Calculated properties

unsupported 5-cation-layer HfO$_{2}$ (001) slab cleaved from the centrosymmetric orthorhombic Pbcn phase, indices based on a 4.9 × 5.7 × 5.2 Å unit cell, bare surfaces
functional: HSE06 on r²SCAN+rVV10 geometries
remark: this method missed its lab check; the k-mesh can miss a band edge
ionisation energy (from the bulk band edge, mean of both faces): 8.40 eV

a free-standing (111) film of 3 cation layers cut from polar orthorhombic (Pca21) Hf0.5Zr0.5O2, polar axis c, Hf and Zr in alternate planes, with 1 × (OH⁻ added on the positive face and H⁺ added on the negative face) per 45 Å² cell
functional: one-shot HSE06 on r²SCAN+rVV10 orbitals and geometries
remark: this method missed its lab check; sensitive to the arrangement of H; the k-mesh can miss a band edge
ionisation energy (from the bulk band edge, polarization's positive face): 7.73 eV
ionisation energy (from the bulk band edge, polarization's negative face): 7.31 eV

vacuum-separated ZrO$_{2}$ (101) slab containing 8 cation planes and constructed from the non-centrosymmetric orthorhombic structure (space group Pca2_1), c-axis polarization, per 37 Å² cell: 1 extra F⁻ on the positive side, 1 F in place of O on the negative side
functional: r²SCAN+rVV10
remark: not checked against measurements; the k-mesh can miss a band edge
ionisation energy (polarization's positive face): 6.79 eV
ionisation energy (polarization's negative face): 7.47 eV
electron affinity (polarization's positive face): 2.64 eV
electron affinity (polarization's negative face): 3.32 eV
computed band gap (counting any surface states): 4.15 eV

unsupported (101) thin film of I41/amd anatase TiO$_{2}$ with a thickness of 4 metal-atom layers, 2×1 in-plane cell, uptake of 5 H$_{2}$O per face per 39 Å²
functional: one-shot HSE06 on r²SCAN+rVV10 orbitals and geometries
remark: not checked against measurements; some molecules are loosely bound and turn easily; sensitive to the arrangement of H; the k-mesh can miss a band edge
ionisation energy (mean of both faces): 7.64 eV